ZnPtZr4(100) surface (#12), thickness t = 16.3 Å by PBEsol → mean density of states in a window of roughly ±0.2 eV centred on EF 1.114 states/eV per atom
Ni2ScAsO6 (#146), Cd_Sc defect, site fraction 1/4 by PBEsol+U → computed widest gap in the density of states around EF 2.678 eV
SnAu2Sb(10-10) surface (#166), thickness t = 11.7 Å by LDA → E_vac − EF 4.67 eV
Ga2PtZr (#62), v_Pt[0] defect, 32-atom simulation cell, with respect to the elemental phases by HSE06 (remark: doubtful: it includes the strain energy of another functional's geometry) → ΔEf 3.03 eV
AuY2Si2(100) surface (#127), thickness t = 6.8 Å by r2SCAN (remark: doubtful) → mean density of states in a window of roughly ±0.2 eV centred on EF 0.487 states/eV per atom
Pd2Mo2VTi (#74) by r2SCAN+SOC → formation enthalpy -0.30 eV per atom
Zn4Mg2S5Se (#8) by HSE06 → computed widest gap in the density of states around EF 3.279 eV, computed energy gap between occupied and unoccupied states 3.279 eV
alpha-Pd3Nb, Si_Pd defect (site 2 of 2), site fraction 1/27 by r2SCAN → lattice constant a 3.878 angstrom, unit-cell edge length c 8.109 angstrom, mean dopant–neighbour distance over the 12 closest atoms 2.757 angstrom, relative change in mean atomic volume -0.153 %
Ni4PdPt4Fe3 (#6), v_Ni[0] defect (next to 4 Fe, 4 Ni, 2 Pd and 2 Pt), 24 atoms per supercell by r2SCAN → mean density of states in a window of roughly ±0.4 eV centred on EF 0.640 states/eV per atom, spin polarization around the Fermi energy -49.72 %, total magnetization of the cell 29.3 Bohr magnetons, maximum atom-resolved spin moment 3.397 Bohr magnetons
In2Au4Pd (#65), Cd_In defect, site fraction 1/8 by HSE06 → substitutional energy 0.08 eV
InRuSc(10-10) surface (#189), thickness t = 10.9 Å by HSE06 (remark: doubtful: it includes the strain energy of another functional's geometry) → surface energy 1.45 J m⁻²
RuCr (#221) by PBEsol → atomic volume 12.7 A^3/atom